WMo2O6 (space group P42/mnm), at 300 K by r2SCAN+U => lattice heat conductivity 26 W m-1 K-1, isotopically pure lattice thermal conductivity 27 W m-1 K-1, κ_lat (grain size 100 nm) 13 W m-1 K-1, thermal diffusivity due to phonons 9.9 mm²/s, volumetric heat capacity at constant volume 2.62 MJ/(m³ K), heat-capacity-weighted anharmonic linewidth (% of frequency) 0.84